compound & space group & method & result \\
\hline
AgHgO & P4/mmm, tetragonal & SevenNet-0 (machine-learned potential) & average volume per atom 18.3 A^3/atom \\
SiSn & Pm-3m, cubic & PET-OMat-S (machine-learned potential) & average volume per atom 21.5 A^3/atom \\
VReS2Te2 & P-6m2, hexagonal & r2SCAN+D3(BJ) & density of electronic states g(E) within roughly 0.2 eV on either side of the Fermi level 0.334 states/eV per atom; spin polarization near the Fermi level -16.45 %; maximum atom-resolved spin moment 1.050 μ_B \\
PdNi2 & P-3m1, trigonal & revPBE & net magnetic moment μ 0.56 Bohr magnetons per atom \\